formula	symmetry	system	method	result
orthorhombic intermetallic Nb8Al	No. 69	V_{Nb} (q = 0) defect (next to 1 Al and 13 Nb), 36-atom supercell	DFT (PBEsol)	density of states within about 0.4 eV of the Fermi level 1.070 states/eV per atom
AgCu7	P2/m	neutral Ag vacancy, 32-atom cell	DFT (PBEsol)	density of states within about 0.4 eV of the Fermi level 0.298 states/eV per atom
tetragonal plutonium nickel silicide (PuNi2Si2)	No. 139	W_{Pu} defect, site fraction 1/8	DFT (PBEsol)	density of states within about 0.4 eV of the Fermi level 1.524 states/eV per atom; spin polarisation near the Fermi level 6.93 %; net spin moment of the cell 6.468 μB; largest spin moment on one atom 4.670 μB
In2B2As3Sb	Cm	-	r2SCAN+SOC	density of states within about 0.4 eV of the Fermi level 0.141 states/eV per atom